Simulation summary

RbLiSe [P4/nmm] by PBEsol -> density 3.660 g/cm³, mean nearest-neighbour distance 2.907 angstrom, unit-cell edge length a 4.570 angstrom, unit-cell parameter c 7.444 angstrom, Rb-site bond length averaged over the 9 nearest neighbours 3.435 angstrom
Be3 Cd3 Se4 Te2 [No. 156] by PBEsol -> atomic volume 24.0 Å3/atom
RbKSb2F8 [C2] by AM05 (remark: doubtful) -> mh* (harmonic average over directions) 4.981 m_e
MgIr2Ga [P4/mmm], +1.5% biaxial strain in the (100) plane by LDA (VWN) -> density of states within about 0.2 eV of the Fermi energy 0.311 states/eV per atom, average vF 7.962 10⁵ m/s
Ga3Al2N5 [I-4m2] by HSE06 (remark: without LO-TO splitting) -> highest optical phonon frequency at Γ 808 cm⁻¹
Nb1 Pt2 Se4 Te2 [No. 12] by rVV10 -> atomic volume 25.1 Å3/atom
HfAl₂Si (hafnium aluminum silicide) [No. 63] by SCAN -> density of states within about 0.2 eV of the Fermi energy 0.253 states/eV per atom
HfPdNi₂Ge₂ (hafnium palladium nickel germanide) [No. 99], ε_biax = +2% in the (001) plane by r2SCAN -> mean biaxial stress (tension positive) 2.317 GPa